{"formula": "Rh4NiAu", "sg": "#123", "xc": "r²SCAN+rVV10", "volume [Å³ per atom]": 13.7}